Calculated properties

With PBEsol, we obtain for Zr2TiMoN4 [I-4m2] (-1% biaxial strain in the (001) plane) a volume of 10.5 Å³/atom.